Calculated properties

Q: What does LDA give for AlN (wurtzite), O content 6.25% of anion sites, compensating cation vacancies 2.08% of cation sites (variable-cell relaxation to zero stress, Al47N45O3 supercell, single-domain state) (remark: not checked against measurements)?
A: The e33 is 1.60 C m⁻², the e31 is -0.71 C m⁻², the e15 is -0.37 C m⁻² and the e31,f piezoelectric coefficient of a substrate-clamped film is -1.22 C m⁻².

Q: What does transition-state theory on rev-vdW-DF2//r2SCAN+rVV10 give for (cyclopentadienyl)trimethoxohafnium adsorbed on a full inhibitor layer of acetic acid (bound by AcOH + NH2* → C2H3O2* + NH3; 4.3 per nm²), less one molecule per cell, on amorphous Si3N4 with 4.3×10¹⁴ cm⁻² NH2 and 4.3×10¹⁴ cm⁻² NH (1.16 nm² supercell, gas pressure 10 Pa) (remark: not checked against measurements; one patch of a glass that a learned potential made; the slab has a lower form; with estimated vibrations)?
A: The base-10 logarithm of the equilibrium fractional coverage of the intact adsorbate at 250 °C, without reactions is -7.1.